First-principles data

With r²SCAN+rVV10 with HSE06 band edges, we obtain for HfS2(0001) (P-3m1) with an InPS4(100) (I-4) overlayer a valence-band edge of InPS4 above that of HfS2 of -0.598 eV and a conduction-band edge of InPS4 above that of HfS2 of 1.02 eV.

With r2SCAN, we obtain for Ti2Ni3Si (P63/mmc) a ΔH_f of -0.6 eV per atom.

With r²SCAN+rVV10, we obtain for HfO2(101) (P42/nmc) with a PtS2(0001) (P-3m1) overlayer an interfacial work of separation of 0.704 J m-2, a minimum interfacial distance of 2.84 Å and an interface dipole of -0.552 eV.

Calculations on Fm-3m LiCl(100) on P-3m1 La2O2S(01-11) with r²SCAN+rVV10 yield an interfacial work of separation of 0.451 J m-2, a minimum interfacial distance of 1.89 Å and an interface dipole of 0.605 eV.

With HSE06+SOC, we obtain for the junction between GaSb0.1875As0.8125 and GaSb0.8125As0.1875 (substrate: GaAs0.5Sb0.5(001)) a conduction-band edge of GaSb0.8125As0.1875 above that of GaSb0.1875As0.8125 of 0.432 eV, a valence-band edge of GaSb0.1875As0.8125 above that of GaSb0.8125As0.1875 of -0.402 eV, a calculated energy gap of GaSb0.1875As0.8125 of 0.603 eV and a calculated energy gap of GaSb0.8125As0.1875 of 0.633 eV.

Calculations on In2S3(001) (I41/amd) with a Si(100) (Fd-3m) overlayer with r²SCAN+rVV10 with HSE06 band edges yield a valence-band edge of Si above that of In2S3 of 1.58 eV and a conduction-band edge of Si above that of In2S3 of 0.766 eV.

With r²SCAN+rVV10, we obtain for BeSe(110) (F-43m) with an YSi2(10-10) (P6/mmm) overlayer (remark: this method failed a lab check: work of separation) an interfacial work of separation of 0.374 J m-2.

Calculations on BaTiO3(100) (P4mm) with a LaMg(100) (Pm-3m) overlayer with r²SCAN+rVV10 yield a minimum interfacial distance of 2.54 Å and an interface dipole of -1.76 eV.

As measured, TiC (Fm-3m) has a work function of 3.35 eV (apparent (Richardson) work function, thermionic emission). With r²SCAN, for its lowest face, we obtain for B1 TiC a surface energy γ of 1.78 J m-2 and an electron work function of 4.61 eV.

With r²SCAN+rVV10, we obtain for Mg(10-10) (P63/mmc) with a Gd2BiO2(103) (I4/mmm) overlayer an interfacial work of separation of 1.09 J m-2, a minimum interfacial distance of 1.97 Å and a V_CPD of 0.290 eV.

Calculations on Al2O3 with a NiPt overlayer with r2SCAN (remark: a learned potential made the glass; this method failed a lab check: effective work function on HfO₂) yield a gate electrode EWF of 5.12 eV.

With r²SCAN+rVV10 with HSE06 band edges, we obtain for Ba2MgWO6(111) (Fm-3m) with a ZnGeN2(010) (Pna21) overlayer a valence-band edge of ZnGeN2 above that of Ba2MgWO6 of 1.38 eV and a conduction-band edge of ZnGeN2 above that of Ba2MgWO6 of 0.359 eV.

With r²SCAN+rVV10, we obtain for R-3 In6WO12(0001) on P63/mmc WSe2(0001) an interfacial work of separation of 0.390 J m-2, a minimum interfacial distance of 3.06 Å and an interface dipole of 0.381 eV.

Calculations on BaTe3(001) (P-421m) with a Pd3Sn(100) (Pm-3m) overlayer with r²SCAN+rVV10 yield a minimum interfacial distance of 2.56 Å and an interface dipole of 0.0256 eV.

With r²SCAN+rVV10 with HSE06 band edges, we obtain for Pm-3m NdZn(110) on Cm ScAl3N4(010) [wurtzite (11-20)] (remark: this method failed a lab check: a barrier's change between two metals on one substrate; 4f levels left out) an E_c − E_F at the interface of 1.96 eV and an E_F − E_v at the interface of 3.08 eV.

Calculations on CuInSe2(110) (I-42d) with a Fe(110) (Im-3m) overlayer with r²SCAN+rVV10 yield a minimum interfacial distance of 2.40 Å and an interface dipole of 0.374 eV.

With HSE06 with r²SCAN's spin-orbit shift, we obtain for 1L-W0.5Mo0.5S2/1L-PtSeS a calculated energy gap of PtSeS of 2.11 eV and a calculated energy gap of W0.5Mo0.5S2 of 2.05 eV.

Calculations on Ba3P2O8(0001) (R-3m) with a Ba3V2O8(0001) (R-3m) overlayer with r²SCAN+rVV10 yield an interfacial work of separation of 1.31 J m-2, a minimum interfacial distance of 2.82 Å and an interface dipole of -0.0150 eV.

Calculations on Sb2Te3 monolayer/In(101) with r²SCAN+rVV10 with HSE06 band edges (remark: this method failed a lab check: a barrier's change between two contacts, against spectra) yield an E_c − E_F at the interface of -0.263 eV and an E_F − E_v at the interface of 0.997 eV.

Calculations on YSF(10-10) (P63/mmc) with a Zn3P2(001) (P42/nmc) overlayer, lattice match 2 with r²SCAN+rVV10 with HSE06 band edges yield a valence-band edge of Zn3P2 above that of YSF of 2.17 eV and a conduction-band edge of Zn3P2 above that of YSF of -0.188 eV.

With r²SCAN+rVV10, we obtain for P-62m Pd2Si(10-10) on Fm-3m SrS(100) (remark: this method failed a lab check: work of separation) an interfacial work of separation of 1.01 J m-2.

With r²SCAN+rVV10, we obtain for Ti2N(110) (P42/mnm) with a TbZn(110) (Pm-3m) overlayer an interfacial work of separation of 2.81 J m-2, a minimum interfacial distance of 2.48 Å and a V_CPD of 0.0566 eV.

With r²SCAN with hybrid band edges, we obtain for 4H-SiC with a Sc0.8Zn0.2O1.4 overlayer (remark: a learned potential made the glass) a valence-band edge of 4H-SiC above that of Sc0.8Zn0.2O1.4 of 1.97 eV.

Calculations on C(110) (Fd-3m) with a CoSn2(101) (I4/mcm) overlayer, lattice match 3 with r²SCAN+rVV10 yield a minimum interfacial distance of 2.02 Å.

With r²SCAN+rVV10 with HSE06 band edges, we obtain for LaOF(100) (P4/nmm) with a Sr2TiO4(001) (I4/mmm) overlayer, lattice match 2 a valence-band edge of Sr2TiO4 above that of LaOF of 0.379 eV and a conduction-band edge of Sr2TiO4 above that of LaOF of -2.48 eV.

Calculations on Ru2Si(010) (Pnma) with a Na(111) (Im-3m) overlayer, lattice match 3 with r²SCAN+rVV10 yield an interfacial work of separation of 1.36 J m-2, a minimum interfacial distance of 2.79 Å and a V_CPD of -2.19 eV.

With HSE06+SOC, we obtain for the junction between GaN and In0.0625Al0.4375Ga0.5N (substrate: GaN(0001)) (remark: this method failed a lab check: barrier for holes) a valence-band edge of GaN above that of In0.0625Al0.4375Ga0.5N of 0.287 eV.

Calculations on Fe2MnSi (Fm-3m) with r2SCAN yield a calculated density of 7.49 g/cm3, a formation energy with respect to competing phases of 85 meV per atom, a cohesive energy of 4.49 eV per atom and a DOS(E_F) of 0.58 per eV per atom.

Calculations on NbB2(11-20) (P6/mmm) with a TiAl3(112) (I4/mmm) overlayer with r²SCAN+rVV10 yield an interfacial work of separation of 3.51 J m-2, a minimum interfacial distance of 2.23 Å and a V_CPD of -0.519 eV.

Calculations on P-3m1 PdTe2(0001) on Fm-3m Au(111) with r²SCAN+rVV10 yield an interfacial work of separation of 1.25 J m-2, a minimum interfacial distance of 2.71 Å and a V_CPD of -0.354 eV.

With r²SCAN+rVV10, we obtain for P63/mmc LaSeF(10-10) on Fm-3m PrN(100) an interfacial work of separation of 0.488 J m-2, a minimum interfacial distance of 2.39 Å and an interface dipole of 0.251 eV.

With r²SCAN+rVV10, we obtain for ZnSe(111)A (F-43m) with an AlTi4N3(0001) (P63/mmc) overlayer (remark: this method failed a lab check: work of separation) an interfacial work of separation of 2.36 J m-2.